Formula & Symmetry & System & Method & Remark & Result \\
\hline
GaN & - & (P(N)–Va(N)) defect complex, spin-polarized, total moment 1 μB at charge state 0 and 0 μB at charge state -1 & HISS & such barriers missed their lab check, and real ones can be far lower & Eb,n (classical, CC diagram, q = 0 before capture) 0.00 eV; Marcus barrier for electron capture in charge state 0 0.00 eV; Marcus activation energy for hole capture by the defect in charge state -1 1.96 eV \\
4H-SiC & No. 186 & (Mg(Si)–P(C)) defect complex, on the quasi-cubic site of C and the quasi-cubic site of Si, net spin 1 μB at charge 0 and 0 μB at charge -1 & DD-r²SCAN & such barriers missed their lab check, and real ones can be far lower & Eb,n (classical, CC diagram, q = 0 before capture) 2.31 eV; Marcus activation energy for hole capture by the defect in charge state -1 0.23 eV \\
monoclinic HfO2 & No. 14 & (C(O)–La(Hf)) defect complex, O site type: 3 × Hf at mean 2.08 Å, spin polarization 1 μB at q = +2 and 2 μB at q = +1, metastable minimum used for q = +2 & DD-r²SCAN & it has rearranged away from the named sites; one charge is never the lowest (negative U); the host also self-traps holes; from an extrapolated curve; such barriers missed their lab check, and real ones can be far lower & classical hole capture barrier at charge +1 from the configuration coordinate diagram 0.45 eV \\
monoclinic Ga2O3 & - & Mo(Ga), Ga site type: 6 × O at mean 2.00 Å, spin polarization 0 μB at q = +3 and 1 μB at q = +2, metastable minimum used for q = +3 & DD-r²SCAN & from an extrapolated curve; such barriers missed their lab check, and real ones can be far lower & Eb,n (classical, CC diagram, q = +3 before capture) 1.69 eV \\
quartz (SiO2) & No. 154 & (P(Si)–H(i)) defect complex, total magnetic moment 1 μB for q = -1 and 0 μB for q = -2, metastable configuration at q = -2 & r2SCAN meta-GGA & one charge is never the lowest (negative U); the pair isn't bound at some charges; one vibration describes it poorly; such barriers missed their lab check, and real ones can be far lower & Eb,n (classical, CC diagram, q = -1 before capture) 0.64 eV \\
ZnO & - & (Ag(Zn)–Va(O)) defect complex, spin-polarized, total moment 0 μB at charge state +1 and 1 μB at charge state 0 & DD-r²SCAN & one charge is never the lowest (negative U); such barriers missed their lab check, and real ones can be far lower & classical hole capture barrier at charge 0 from the configuration coordinate diagram 0.51 eV \\
HfZrO4 & Pc & Mg on Hf's site next to interstitial H, net spin 1 μB at charge +2 and 0 μB at charge +1, in a metastable form at charge +1 & HSE06 hybrid DFT & the host also self-traps holes; such barriers missed their lab check, and real ones can be far lower & classical hole capture barrier at charge +1 from the configuration coordinate diagram 0.10 eV \\
wurtzite AlN & P63mc & As on N's site, net spin 1 μB at charge +3 and 2 μB at charge +2 & HISS & the spin is unsure; a lower electronic state was found; one vibration describes it poorly; such barriers missed their lab check, and real ones can be far lower & classical hole capture barrier at charge +2 from the configuration coordinate diagram 0.28 eV \\
β-Si3N4 & No. 176 & (Ge(Si)–Ge(Si)) defect complex, total magnetic moment 1 μB for q = -1 and 0 μB for q = -2, metastable configuration at q = -1 & HISS & it has rearranged away from the named sites; one charge is never the lowest (negative U); such barriers missed their lab check, and real ones can be far lower & Eb,n (classical, CC diagram, q = -1 before capture) 0.14 eV; Marcus barrier for electron capture in charge state -1 0.28 eV; Marcus activation energy for hole capture by the defect in charge state -2 0.94 eV \\